Simulation summary

At the r²SCAN level, Cs3NaMoWO8 in P3m1 (+0.5% biaxial strain in the (0001) plane) shows a lowest q = 0 optical phonon frequency ν$_{opt}$ (minus sign if imaginary) of 31.81 cm-1, a mean clamped-ion dielectric constant of 2.708, a mean long-wavelength refractive index of 1.645 and a n$_e$ − n$_o$ of 0.032.
At the TM level, Pb$_2$Be$_2$SSe$_3$ in #156 (remark: doubtful: the gap is so narrow that the bands may be crossed or inverted) shows a calculated electronic band gap of 0.1 eV.